DFT results

1. tetragonal P42/nmc phase of HfO2 with 12.5% Si on cation sites, the dopants filling neighbouring cation planes one after another, planes normal to the polar phase's b axis, Hf28Si4O64 supercell, cell shape and volume relaxed to zero stress: HSE06 on r2SCAN+rVV10 geometries (remark: the same calculation in r2SCAN+rVV10 missed its lab check; the monoclinic phase is strongly distorted) relative energy with respect to the monoclinic phase 14.6 meV per formula unit
2. ZrO2, tetragonal, S.G. P42/nmc, 12.5% of cation sites occupied by Si, 0 GPa, Zr28Si4O64 quasirandom supercell, single configuration: r2SCAN+rVV10 (remark: this method missed its lab check; the monoclinic phase is strongly distorted; a more distorted form of the stress-free monoclinic phase is lower; the tetragonal cell is distorted, and is tetragonal only on average) relative energy with respect to the monoclinic phase -73.7 meV per formula unit
3. tetragonal (P42/nmc) HfO2 with Ge on 18.8% of the cation sites, stress-free, one quasi-random Hf26Ge6O64 cell: r²SCAN (remark: the same calculation in r2SCAN+rVV10 missed its lab check; the monoclinic phase is strongly distorted; the tetragonal cell is distorted, and is tetragonal only on average) relative energy with respect to the monoclinic phase 21.4 meV per formula unit
4. tetragonal P42/nmc phase of ZrO2 with 12.5% Ge on cation sites, the dopants filling neighbouring cation planes one after another, planes normal to the polar phase's b axis, Zr28Ge4O64 supercell, cell shape and volume relaxed to zero stress: r2SCAN+rVV10 (remark: this method missed its lab check; the monoclinic phase is strongly distorted) relative energy with respect to the monoclinic phase -22.0 meV per formula unit